| Compound | Symmetry | Functional | Result |
|---|---|---|---|
| LaGa2Al2 | I4/mmm | DFT (r2SCAN) | La 5d contribution to N(E$_F$) in states per eV per La atom 0.70; La 4f contribution to N(E$_F$) in states per eV per La atom 0.16; Ga 4s contribution to N(E$_F$) in states per eV per Ga atom 0.11; Ga 4p contribution to N(E$_F$) in states per eV per Ga atom 0.31; Al 3p contribution to N(E$_F$) in states per eV per Al atom 0.16 |
| SnLa$_3$O$_6$ | Cmc2$_1$, no. 36 | DFT (r2SCAN) | La 5d contribution to N(E$_F$) in states per eV per La atom 0.027; La 4f contribution to N(E$_F$) in states per eV per La atom 0.009; Sn 5s contribution to N(E$_F$) in states per eV per Sn atom 0.24; Sn 5p contribution to N(E$_F$) in states per eV per Sn atom 0.058; O 2p contribution to N(E$_F$) in states per eV per O atom 0.050 |
| AlAu$_6$Ba | P4/mmm, no. 123 | DFT (r2SCAN) | Ba 5d contribution to N(E$_F$) in states per eV per Ba atom 0.62; Au 5d contribution to N(E$_F$) in states per eV per Au atom 0.088; Al 3p contribution to N(E$_F$) in states per eV per Al atom 0.48 |
| Ag$_3$Ca$_7$N$_2$ | Cmmm, no. 65 | DFT (r2SCAN) | Ca 3d contribution to N(E$_F$) in states per eV per Ca atom 0.45; Ag 4d contribution to N(E$_F$) in states per eV per Ag atom 0.025; N 2p contribution to N(E$_F$) in states per eV per N atom 0.14 |
| Zr$_2$B | R3m, no. 160 | DFT (r2SCAN) | Zr 4d contribution to N(E$_F$) in states per eV per Zr atom 0.77; B 2p contribution to N(E$_F$) in states per eV per B atom 0.057 |
| Rh$_2$La$_2$Sr | C2/m, no. 12 | DFT (r2SCAN) | Sr 4d contribution to N(E$_F$) in states per eV per Sr atom 0.49; La 5d contribution to N(E$_F$) in states per eV per La atom 0.69; La 4f contribution to N(E$_F$) in states per eV per La atom 0.049; Rh 4d contribution to N(E$_F$) in states per eV per Rh atom 0.17 |
| NiCr$_3$P$_2$ | Pmc2$_1$, no. 26 | DFT (r2SCAN) | Cr 3d contribution to N(E$_F$) in states per eV per Cr atom 0.69; Ni 3d contribution to N(E$_F$) in states per eV per Ni atom 0.35; P 3p contribution to N(E$_F$) in states per eV per P atom 0.15 |
| YbCaC$_2$Br | P$\bar{1}$, no. 2 | DFT (r2SCAN) | Ca 3d contribution to N(E$_F$) in states per eV per Ca atom 0.49; Yb 5d contribution to N(E$_F$) in states per eV per Yb atom 0.57; Yb 4f contribution to N(E$_F$) in states per eV per Yb atom 0.53; C 2p contribution to N(E$_F$) in states per eV per C atom 0.31; Br 4p contribution to N(E$_F$) in states per eV per Br atom 0.039 |